DFT results

At the rev-vdW-DF2 level, atomic Cl on the Si-terminated C49-TiSi2(021) surface (axes a < c < b, 1.2 Cl atoms/nm², most stable site) (remark: the real surface would probably be partly covered by its own adatoms) shows a vibrational frequency of Cl in the fixed host (lowest of three modes) of 105 cm⁻¹, a vibrational frequency of Cl in the fixed host (middle of three modes) of 141 cm⁻¹ and a vibrational frequency of Cl in the fixed host (highest of three modes) of 277 cm⁻¹. According to PBEsol on rescaled r²SCAN geometries, an extra Cl atom in amorphous TaC (mean over cells, without zero-point energy) (remark: not checked against measurements; the glass itself settled at a site, which makes this unsure; a cell of the glass isn't fully settled; a most stable site has a host atom moved to another place, and a lower one may have been missed; a site's energy may be too low, if the glass itself settled; a learned potential made the glass) has a solution energy at the most stable site (per atom, from Cl2 gas) of -0.79 eV. According to LAK on r²SCAN geometries, a Zn atom (neighbours O at 1.98, 2.01 and 2.02 Å; H at 1.63 Å; nearest metal Zn at 2.68 Å; 1.63 Å from the defect) at an O vacancy holding one H (charge +1; as H on metal; the missing O was bonded to 3 Zn; nearest metals Zn at 1.7 Å, Zn at 1.8 Å, Zn at 2.7 Å, Zn at 2.9 Å and Zn at 3.2 Å) in indium zinc oxide (amorphous, 1 In per 2 Zn) (remark: such values missed their lab check; a learned potential made the glass) has a quadrupole coupling C_Q of ⁶⁷Zn of 27.2 MHz and a field-gradient asymmetry η of 0.31. At the PBE0-D3(BJ)/SMD//B3LYP-D4 level, the aqueous cleavage of the In-O bond of InCl2(H2O)-OIn(OH)2(H2O) (a cluster model of In2O3) by HCl (3 further explicit waters, etchant at 1 mol/L, its parts already together, a path on which the metal first binds the new group) (remark: this method missed its lab check; the metal has fewer neighbors than in many solids, so may react far more easily than its film; the metal may hold too few waters; ωB97M-V's barriers on metals are below measured ones; forms with a further bridge, which can be much lower, were left out) shows a Gibbs energy barrier at 25 °C (largest rise from the reactants or any minimum reached first) of 33.1 kJ/mol and a log10 of the Eyring rate per bond in s⁻¹ (25 °C, 1 mol/L of preassociated etchant) of 7.0. According to PBEsol, the band of the rock of NH2 bonded to two Hf (2 modes per cell) at the reacting site after the step N-H* + HfCl4 → N-HfCl3* + HCl on aminated monoclinic HfO2(001) bearing 3.8 μ-NH2 and 3.8 μ-OH per nm² (in-plane cell area of 1.1 nm²) (remark: not checked against measurements; the product may have lower forms; less sure, as it couples to atoms that were held) has an infrared intensity (per cell, field normal to the surface) of 0.1 km/mol. According to B3LYP-D4/C-PCM, the aqueous oxidation of the Si-P bond of SiH2(OH)-PH2 (a cluster model of phosphorus-doped silicon) by ClO⁻ (3 additional explicit water molecules, 1 M etchant, stepwise oxidation) (remark: this method missed its lab check; only the oxidant's O transfer was searched, and its Cl transfer may be much faster) has a Gibbs energy rise at 25 °C (between the two points that set ωB97M-V's barrier) of 41.2 kJ/mol. According to LAK on r²SCAN geometries, an O atom (bonded to 5 In; to 4 In without the defect; 3.93 Å from the defect) at interstitial H (charge +1; as a hydroxyl; nearest metals In at 2.5 Å, In at 2.6 Å, Ga at 2.6 Å, In at 3.0 Å and In at 3.3 Å) in indium gallium oxide (amorphous, 2 In per 1 Ga) (remark: such values missed their lab check; a learned potential made the glass) has a quadrupole coupling C_Q of ¹⁷O of 2.79 MHz. According to PBEsol on rescaled r²SCAN geometries, interstitial P in TaSi2 (P6222) (under 1 bar each of PH3 and H2, if no compound forms) (remark: not checked against measurements) has a log10 of the solubility in P atoms per host atom (100 °C) of -51.6, a log10 of the solubility in P atoms per host atom (400 °C) of -28.5 and a log10 of the solubility in P atoms per host atom (800 °C) of -17.7. According to r²SCAN+rVV10, initially clean α-Al2O3(1-102) after 1:2 replacement of oxygen by fluorine (8.2 O nm⁻² replaced) (surface area of 1.22 nm² per cell) (remark: a rebuilt layer, which a real surface needn't reach) has a mean Bader charge before the modification (lifted surface Al bonded to 3 F of the added atoms) of 2.58 e and a mean Bader charge after the modification (lifted surface Al bonded to 3 F of the added atoms) of 2.61 e. According to r²SCAN+rVV10, HBr adsorbed on bare InAs(110) (coverage 0.64 per nm², intact) (remark: at best metastable, as a reacted form is lower in r2SCAN+rVV10) has a net Bader charge on the adsorbate of 0.02 e and a vacuum level shift on adsorption of -0.26 eV. According to r²SCAN+rVV10, (001)-oriented tetragonal P4mm BaTiO3 sandwiched between SrO-terminated SrRuO3(001) (bottom) and Pd(001) (top), with the electrodes shorted (17 cation planes thick, ending in TiO2, cubic perovskite SrRuO3 and fcc Pd strained to fit the film, abrupt single-domain model, polarized away from the top interface, reached by spontaneous reversal from the opposite polarity, planes counted from the interface that the polarization points away from) (remark: not checked against measurements) has an out-of-plane polar cation-anion offset in cation plane 7 of 0.13 Å, an out-of-plane polar cation-anion offset in cation plane 8 of 0.11 Å, an out-of-plane polar cation-anion offset in cation plane 9 of 0.13 Å, an out-of-plane polar cation-anion offset in cation plane 10 of 0.11 Å, an out-of-plane polar cation-anion offset in cation plane 11 of 0.13 Å and an out-of-plane polar cation-anion offset in cation plane 12 of 0.11 Å. According to r²SCAN ΔSCF on r²SCAN+rVV10 geometries, a Cl atom (bonded to W, and to 3 Mo of the surface; one of 2 alike) of intact adsorbed WCl5 on adsorbate-free Mo (110) facet (adsorption density 0.89 nm⁻²) (remark: its lab check passed, but had no case like this; at best metastable, as a reacted form is lower) has a core-level Cl 2p3/2 binding energy (from the Fermi level, calibrated to one measured line) of 199.48 eV. According to DD-PBE0 on HSE06 geometries, a platinum-for-titanium substitution (Pt_Ti) in tetragonal strontium titanate (I4/mcm, No. 140) (charge +1, spin 1/2, about C1 symmetry, nucleus: O with 1 Pt at 1.93 Å, 1 Ti at 2.07 Å and 3 Sr at 2.64 to 2.78 Å, 1.93 Å from the atom with the most spin) (remark: some of the distortion may be the host's own) has an isotropic ¹⁷O hyperfine coupling a of -8.35 MHz, an axial ¹⁷O hyperfine coupling b (A∥ = a + 2b) of -22.2 MHz, a quadrupole coupling eQVzz/h of ¹⁷O of -6.96 MHz and a net spin on the atom (in its Voronoi cell) of 0.138 electrons. At the r²SCAN+rVV10 level, the restructured bare (0001) surface of β-Si3N4 following adsorption of 9.3 hydrogen atoms per square nanometer (surface area of 1.50 nm² per cell) (remark: a rebuilt layer, which a real surface needn't reach) shows a highest occupied level of the slab's upper half (relative to vacuum) of -5.37 eV and a lowest unoccupied level of the slab's upper half (relative to vacuum) of -2.07 eV. According to rev-vdW-DF2//r²SCAN+rVV10, the GaAs(110) surface carrying 11.8 adsorbed bromine atoms per nm², with no adsorbates beforehand (surface area of 1.35 nm² per cell) (remark: a rebuilt layer, which a real surface needn't reach; r2SCAN+rVV10 missed its lab check on level shifts) has a shift of the vacuum level from the unmodified surface (against the potential deep in the slab) of 0.75 eV. At the HSE06 on r²SCAN+rVV10 geometries level, monolayer GaSe-type InS on a polar monolayer of α-In2Se3-type In2S3 (1×1 on 1×1 cells, the polar layer strained to fit, the polar layer's dipole towards GaSe-type InS, which lies on its fourfold side) (remark: not checked against measurements) shows a conduction band edge of GaSe-type InS relative to the vacuum below the polar layer of -6.007 eV.